Calculated properties

beta-Ga$_{2}$O$_{3}$, point defect Na$_{\mathrm{Ga}}$, neutral defect on the octahedrally coordinated Ga site / HSE (remark: rough, as an atom is too loosely held to be harmonic) / on-site force constant of Na along the softest direction 5.2 eV/Å² / intermediate principal value of the onsite force-constant tensor Φ$_{ii}$ of the sodium atom 9.3 eV/Å² / maximum principal value of the onsite force-constant tensor Φ$_{ii}$ of the sodium atom 12.1 eV/Å²